DFT results

Compound, Case, Method, Remark, Shortest bond length Mo-Mo [Å], Longest bond length Mo-Mo [Å], Bond length Mo-Si (to the adsorbate) [Å]
uncovered (110) face of molybdenum, "surface Mo atom (bonded to 10 Mo, and to Si of the adsorbate; level with the adsorbate-free surface's top heavy atom; one of 2 alike) beside reacted Si(nPr)Cl3 (split into C3H7Si (on Mo) and 3 × Cl (on Mo)), 0.89 nm⁻² coverage", r2SCAN+rVV10, other products may be lower, 2.64, 3.25, 2.46